DFT results

[GGA-PBEsol] LiZrPdAl (space group F-43m): directional harmonic mean hole mass ⟨1/m_h*⟩⁻¹ = 0.887 m_0, Hill-averaged shear modulus G_H = 70.63 GPa, isotropic Young's modulus in the Voigt–Reuss–Hill (VRH) scheme = 177.8 GPa, C11 = 181.8 GPa, C12 = 93.40 GPa
[r2SCAN meta-GGA] La2PtCuN (space group P4/mmm): lowest optical phonon frequency at Γ (imaginary shown as negative) = 31.13 cm-1